Nb2S2SeTe in P3m1, P3m1 ordering, 8% unlike pairs by MACE-MPA-0 (machine-learned potential) (remark: doubtful: it includes the strain energy of another functional's geometry) -> E_rel (reference: P3m1 ordering, 23% unlike pairs) -9.240 meV per atom